DFT (PBE) run on Sn3N2P2 in Pm, no. 6 finished: average volume per atom = 21 Å^3/atom
DFT (PBE) run on Sn2TiNbO6 in P4/mmm finished: average volume per atom = 13 Å^3/atom